PBEsol gives Ge2SeTe (P21/m) (remark: doubtful: it includes the strain energy of another functional's geometry) a formation energy of -0.12 eV per atom.

r²SCAN+D4 predicts that In4Se3S (Cm, No. 8) (remark: doubtful: it includes the strain energy of another functional's geometry) has a formation energy of -0.68 eV per atom.

PET-OMAD-S (machine-learned potential) gives Al6P2SbAs3 (Cm) a formation energy of -0.40 eV per atom.

PBEsol predicts that In5GaSbAs5 (Cm, No. 8) has a formation energy of -0.17 eV per atom.

WC gives YScN2 (P4/mmm, No. 123) (remark: doubtful: it includes the strain energy of another functional's geometry) a formation energy of -2.13 eV per atom.

revPBE predicts that layered LiMoO2 (R-3m) (remark: doubtful: it includes the strain energy of another functional's geometry) has a formation energy of -1.74 eV per atom.

PBE gives lanthanum tantalate (LaTaO4) (Cmc2_1, No. 36) a formation energy of -3.23 eV per atom.

PBE+D3(BJ) predicts that PbZnSeTe (R3m) has a formation energy of -0.24 eV per atom.